{"formula": "Au2In2PbSb", "sg": "R3m", "xc": "r²SCAN", "E_form [eV/atom]": -0.14}
{"formula": "SrPd2SiAs", "sg": "I4mm", "xc": "SevenNet-0 (machine-learned potential)", "E_form [eV/atom]": -0.83}
{"formula": "BaAu2B2", "sg": "I4/mmm", "xc": "HSE06", "remark": "doubtful: it includes the strain energy of another functional's geometry", "E_form [eV/atom]": 0.35}
{"formula": "PbC2N2S2", "sg": "P-1", "xc": "r2SCAN+rVV10", "E_form [eV/atom]": 0.01, "measured": "PbC2N2S2 (C2/c): formation enthalpy = 115.06 kJ/mol"}
{"formula": "Li2PdSb", "sg": "F-43m", "xc": "SevenNet-0 (machine-learned potential)", "E_form [eV/atom]": -0.66}
{"formula": "ZrAgZn2", "sg": "F-43m", "xc": "MACE-MPA-0 (machine-learned potential)", "E_form [eV/atom]": -0.13}
{"formula": "Mg3BeC8", "sg": "Immm", "xc": "rVV10", "E_form [eV/atom]": 0.39}
{"formula": "MgRhSi", "sg": "P-62m", "xc": "HSE06", "remark": "doubtful: it includes the strain energy of another functional's geometry", "E_form [eV/atom]": -0.69}
{"formula": "Sr2MgSb2", "sg": "Cmc21", "xc": "PET-OMat-S (machine-learned potential)", "E_form [eV/atom]": -0.92}
{"formula": "CaZnSn", "sg": "C2/m", "xc": "r2SCAN+SOC", "E_form [eV/atom]": -0.51}
{"formula": "BaAg2", "sg": "P6/mmm", "xc": "mBEEF", "E_form [eV/atom]": -0.39}
{"formula": "Sc3In2YN6", "sg": "P2/m", "xc": "LDA", "E_form [eV/atom]": -1.44}